Simulation summary

Within r²SCAN+rVV10, H-covered Al(111) at a coverage of 10.9 H atoms/nm², starting from the clean surface (surface unit cell of 0.83 nm²) (remark: a rebuilt layer, which a real surface needn't reach; from a provisional projection) is found to have an ICOHP(H-Al), mean for added H bonded to 2 Al of -2.92 eV and a mean H-Al bond order (ICOBI) for added H bonded to 2 Al of 0.38.